Calculated properties

Crystal; Space group; Functional; Remark; Maximum zone-center phonon frequency (no LO-TO splitting) [cm-1]
Mg3Se4V; P-43m; DFT-r2SCAN; "doubtful: the run may have ended in a false, metastable or unconverged electronic or spin state; without LO-TO splitting"; 370